First-principles data

Formula & Case & Method & Remark & log10 k_HPL at 100 °C (k in cm³/molecule/s) & log10 k_HPL at 200 °C (k in cm³/molecule/s) & log10 k_HPL at 300 °C (k in cm³/molecule/s) & log10 k_HPL at 400 °C (k in cm³/molecule/s) \\
\hline
gas-phase reaction MoO2Br2 + Si(CH3)(OSiH3)3 → MoO2(CH3)Br + SiBr(OSiH3)3 & second reactant: a molecular model of a methyl; surface modeled: a low-k organosilicate & transition-state theory with Eckart tunneling on ωB97M-V//ωB97X-D3(BJ) (ωB97X-V for some structures) & not checked against measurements; another of the model's groups binds in the highest saddle, which may lie too low & -41.1 & -36.0 & -32.6 & -30.2 \\
reaction SiBr4(g) + SiH4(g) → SiH3SiBr3(g) + HBr(g) & - & transition-state theory with Eckart tunneling on PW6B95-D3(BJ)//ωB97X-D3(BJ) & not checked against measurements & -45.6 & -38.6 & -33.9 & -30.7 \\
gas-phase ligand exchange Ru(dmpd)2 + AlH3 → RuH(dmpd) + AlH2(dmpd) & dmpd: 2,4-dimethylpentadienyl & transition-state theory with Eckart tunneling on ωB97M-V//ωB97X-D3(BJ) & not checked against measurements; in ωB97M-V at 300 °C it's limited by the products' separation, so only an upper bound; one step's saddle wasn't found in DFT & -30.2 & -25.0 & -21.6 & -19.2 \\
gas-phase reaction HfCl4 + cyclo[NHSiH2NHSiH2] → Hf(NHSiH2NHSiH2Cl)Cl3 & second reactant: a molecular model of a silazane ring of two Si; surface modeled: silicon nitride & transition-state theory with Eckart tunneling on PW6B95-D3(BJ)//ωB97X-D3(BJ) & not checked against measurements; a structure keeps a stray imaginary mode; overstated, as the saddle lies below the reactants & -12.2 & -12.8 & -13.1 & -13.4 \\
the gas-phase protolysis In(CH3)3 + CH3OH → In(CH3O)(CH3)2 + CH4 & - & transition-state theory with Eckart tunneling on PBE0-D3(BJ)//ωB97X-D3(BJ) & the same calculation in ωB97M-V missed its lab check on rates & -18.1 & -17.4 & -16.9 & -16.4 \\
reaction TaI5(g) + SiH3N(CH3)2(g) → Ta(N(CH3)2)I4(g) + SiH3I(g) (ligand exchange) & - & transition-state theory with Eckart tunneling on r2SCAN-D4//ωB97X-D3(BJ) & not checked against measurements & -24.4 & -22.7 & -21.6 & -20.8 \\
gas-phase abstraction pathway from NbBr5 + CH3 to NbBr4 + CH3Br & - & transition-state theory with Eckart tunneling on ωB97M-V//ωB97X-D3(BJ) & not checked against measurements & -14.2 & -13.8 & -13.5 & -13.3 \\
gas-phase reaction HfCp2Cl2 + cyclo[NHSiH2NHSiH2] → Hf(cyclo[NSiH2NHSiH2])CpCl2 + CpH & second reactant: a molecular model of a silazane ring of two Si; surface modeled: silicon nitride & transition-state theory with Eckart tunneling on PW6B95-D3(BJ)//ωB97X-D3(BJ) & not checked against measurements; a structure keeps a stray imaginary mode & -32.0 & -28.6 & -26.3 & -24.7 \\